{"formula": "aminated m-HfO2(001) slab carrying bridge-bonded NH2 (3.8 nm⁻²) and bridge-bonded OH (3.8 nm⁻²)", "case": "HfCl4 adsorbed, 1.06 nm² supercell", "xc": "ωB97M-V//r²SCAN+rVV10", "remark": "not checked against measurements; the slab has a lower form", "molecular adsorption energy, E(surface + molecule) − E(surface) − E(molecule) [eV]": -2.60}
{"formula": "clean (100) surface of TiN", "case": "reaction [CHO2]* + Mo(CO)6 → [CHO2]Mo(CO)5* + CO at a full inhibitor layer of HCOOH (bound by HCOOH → CHO2* + ½ H2; 5.6 per nm²), 1.78 nm² supercell", "xc": "rev-vdW-DF2//r²SCAN+rVV10", "remark": "not checked against measurements", "reaction energy from the separated reactants to the adsorbed products [eV]": 1.00, "overall reaction energy, separated reactants to separated products [eV]": 1.19}
{"formula": "bare W(110) surface", "case": "reaction [C2H3O2]* + WF6 → F* + [C2H3O2]WF5* at a full inhibitor layer of acetic acid (bound by AcOH → C2H3O2* + ½ H2; 7.4 per nm²), 1.48 nm² supercell", "xc": "r²SCAN+rVV10", "remark": "not checked against measurements", "reaction energy from the separated reactants to the adsorbed products [eV]": 0.16}
{"formula": "α-cristobalite SiO2(101) with 4.9 single silanols per nm²", "case": "reaction O-H* + Ru(tmm)(CO)3 → O-Ru(CO)3(tmm·H)* (Ru(tmm)(CO)3 = tricarbonyl(trimethylenemethane)ruthenium) at a full inhibitor layer of (dimethylamino)trimethylsilane (bound by SiMe3(NMe2) + H* → SiC3H9* + C2H7N; 2.5 per nm²), less one molecule per cell,, 1.63 nm² cell, gas at 10 Pa", "xc": "transition-state theory on ωB97M-V//r²SCAN+rVV10", "remark": "not checked against measurements; with estimated vibrations", "Arrhenius activation energy E_a with the adsorbed state as initial state, T = 250 °C [eV]": 1.36, "common logarithm of the forward reaction rate coefficient (per second, from the adsorbed state) at 250 °C": -1.0, "log10(k_−1/s⁻¹) for the reverse step at 250 °C": -0.5, "log10(r_fwd / s⁻¹) per site at 250 °C, reverse reaction neglected": -7.8}